{"formula": "Au₃Cu₅O₄", "sg": "#5", "xc": "r2SCAN", "mean electron effective mass [electron masses]": 1.14}
{"formula": "ZrTiO4", "sg": "P-4m2", "case": "at 2 GPa", "xc": "RPBE", "remark": "doubtful", "mean electron effective mass [electron masses]": 1.04}
{"formula": "KLaSn₂O₆", "sg": "#123", "case": "at 2.5 GPa", "xc": "HSE06@PBE", "calculated smallest direct gap [eV]": 3.510}
{"formula": "LuSe", "sg": "F-43m", "xc": "PBEsol", "density [g/cm³]": 7.207, "mean distance to the nearest neighbour [Å]": 2.669, "lattice constant a [Å]": 6.163, "shortest distance from Lu to another atom [Å]": 2.669}
{"formula": "TiHf2NbSi8", "sg": "Pmm2", "xc": "r2SCAN", "formation energy [eV per atom]": -0.50}
{"formula": "Pb₃Si₄Ge₇", "sg": "#8", "xc": "PBE", "formation energy [eV per atom]": 0.19}
{"formula": "CuTa", "sg": "#221", "xc": "PBEsol", "density [g/cm³]": 13.87, "mean distance to the nearest neighbour [Å]": 2.669, "lattice constant a [Å]": 3.082, "mean distance from the Ta site to its 8 nearest neighbours [Å]": 2.669}
{"formula": "Mg2CdZnO4", "sg": "Pm", "case": "+1.6% biaxial strain in the (001) plane", "xc": "revPBE+D3(BJ)", "calculated smallest direct gap [eV]": 1.280}